DFT results

mBEEF predicts that LaTaSi (space group P4/nmm) (remark: doubtful) has a DOS near EF (about ±0.2 eV) of 0.566 states/eV per atom.

DFT (PBEsol) gives WPt5 (space group P-62m) (uniaxial strain ε = +2% along [1-100]) a DOS near EF (about ±0.2 eV) of 1.075 states/eV per atom, an energy difference ΔE with respect to the unstrained lattice of 4.962 meV atom⁻¹ and an applied uniaxial stress (σ > 0 for tension) of 5.091 GPa.

hybrid DFT (HSE06) predicts that TaCu2In (space group Fm-3m) ((110) biaxial strain, ε∥ = +3%, ε⊥ = 0) has a DOS near EF (about ±0.2 eV) of 0.383 states/eV per atom, an average electron speed at the Fermi level of 4.450 10⁵ m/s, an energy difference ΔE with respect to the unstrained lattice of 27.15 meV atom⁻¹ and a ⟨σ∥⟩ (tension positive) of 8.653 GPa.

WC gives CaInAlGe2 (space group P3m1) (on the lattice of SrInAlGe2) a DOS near EF (about ±0.2 eV) of 0.125 states/eV per atom.

DFT (PBEsol) predicts that V4Cr (space group R-3m) (under +1.5% shear between [11-20] and [0001]) has a DOS near EF (about ±0.2 eV) of 1.368 states/eV per atom, an energy difference ΔE with respect to the unstrained lattice of 0.754 meV atom⁻¹ and a stress in shear of 1.195 GPa.

vdW-DF3-opt1 gives TiAuAl2 (space group P4/mmm) a DOS near EF (about ±0.2 eV) of 0.484 states/eV per atom and an average electron speed at the Fermi level of 4.845 10⁵ m/s.

PBEsol+SOC gives TiCoCuAl (space group Pmmm) a DOS near EF (about ±0.2 eV) of 0.794 states/eV per atom.

DFT (r2SCAN) gives Sr2Ni3 (space group P-3m1) a DOS near EF (about ±0.2 eV) of 0.819 states/eV per atom.

DFT (r2SCAN) gives MgNi2Ga (space group P6_3/mmc) a DOS near EF (about ±0.2 eV) of 0.518 states/eV per atom.

LDA (VWN) predicts that La4In4SeS (space group C2/m) has a DOS near EF (about ±0.2 eV) of 0.341 states/eV per atom.

hybrid DFT (HSE06) gives CV2 (space group P-3m1) (uniaxial strain ε = +2.4% along [11-20]) (remark: doubtful: the cells may differ in a second way, such as a distortion that only some of them made, so their differences needn't come from the stated change) a DOS near EF (about ±0.2 eV) of 0.305 states/eV per atom, an average electron speed at the Fermi level of 4.938 10⁵ m/s, an energy difference ΔE with respect to the unstrained lattice of -3.457 meV atom⁻¹ and an applied uniaxial stress (σ > 0 for tension) of 1.375 GPa.

hybrid DFT (HSE06) gives Ti4Ag (space group I4/mmm) a DOS near EF (about ±0.2 eV) of 0.847 states/eV per atom.